DFT results

Q: What does r2SCAN, of the electrons alone, at long wavelengths give for strontium digermanide (SrGe2) (Pnma, #62)?
A: The birefringence is 0.106 and the refractive index is 3.637.

Q: What does r2SCAN, of the electrons alone, at long wavelengths give for BaAu2GeSe4 (I222, #23)?
A: The birefringence is 0.357 and the refractive index is 2.718.